With r2SCAN, we obtain for a Rh_Ni center in nickel monoaluminide in Pm-3m (remark: not checked against measurements) a Rh impurity formation energy, referenced to bulk Rh and bulk Ni of -0.71 eV.

Calculations on F trapped at a vacancy of Ta in ditantalum nitride in P-31m (F coordination: 3 Ta + 3 N, incl. E_f(V_Ta) vs. elemental Ta, F source: HF, H2 released) with PBEsol on rescaled r2SCAN geometries (remark: not checked against measurements) yield a solution energy without ZPE correction of 2.82 eV and a heat of solution with the ZPE correction calculated in r2SCAN of 2.78 eV.

With PBE0-D3(BJ) on r2SCAN+rVV10 geometries, we obtain for one Ar atom in glassy AlN (lowest-energy site in one cell, centered 0.78 Å from the nearest atom of the pristine glass, shortest contact Ar–Al 2.52 Å) (remark: not checked against measurements; a learned potential made the glass; bonds of the glass change) an E_sol (vs. free gas, < 0 if bound) of 2.69 eV.

With RPBE on r2SCAN geometries, we obtain for Al on Mo's site in MoC in P-6m2 (remark: not checked against measurements) an Al impurity formation energy, referenced to bulk Al and bulk Mo of 2.73 eV.

Calculations on Ru on Si's site in CoSi2 in Fm-3m with r2SCAN (remark: not checked against measurements) yield a Ru impurity formation energy, referenced to bulk Ru and bulk Si of 0.73 eV.

Calculations on ordinary-density a-SiO2 from a bond-switching model, with one extra Ca atom (q = +2 e, Fermi level in mid-gap, arithmetic mean over the global-minimum sites of the cells) with PBEsol on r2SCAN geometries (remark: not checked against measurements; the glass is a bond-switching model) yield a solution energy with bulk calcium as the reference state of -1.78 eV and an E_sol (ref. free Ca atom) of -3.89 eV.

With optB86b-vdW on r2SCAN geometries, we obtain for an Al_i center in ditungsten nitride in I41/amd (remark: not checked against measurements; the host's order may not be its lowest; a lower, wholly distorted structure isn't counted; it pushes an atom of N off its site) an impurity formation energy of Al with μ_Al = E_bulk(Al) of 6.10 eV.

Calculations on one Cl2 molecule in glassy SiO2 (lowest-energy site in one cell, centered 3.34 Å from the nearest atom of the pristine glass, shortest contact Cl–O 2.79 Å) with r2SCAN+rVV10 (remark: not checked against measurements; a learned potential made the glass) yield an E_sol (vs. free gas, < 0 if bound) of -0.58 eV and a change in zero-point energy on dissolution of 0.02 eV.